First-principles data

Q: What does RPBE//r2SCAN+rVV10 give for the reaction Ru(EtCp)(NC4H4) → Ru(NC4H4)* + EtCp* (Ru(EtCp)(NC4H4) = (ethylcyclopentadienyl)(pyrrolyl)ruthenium) on bare copper(111) (0.88 nm² supercell) (remark: not checked against measurements)?
A: The reaction energy (from the separated reactants to the adsorbed products) is 2.35 eV.